When Mg2Hg2TeSe3 (Pm, No. 6) is calculated with DFT-LDA (remark: doubtful: it includes the strain energy of another functional's geometry), the mixing energy relative to MgHgTe2 and MgHgSe2 in the Pmn21 structure is 27.00 meV atom⁻¹. We ran HSE12s on Mg2Hg2Te3Se (Pm) (remark: doubtful: it includes the strain energy of another functional's geometry) and found that its mixing energy relative to MgHgTe2 and MgHgSe2 in the Pmn21 structure is -8.841 meV atom⁻¹.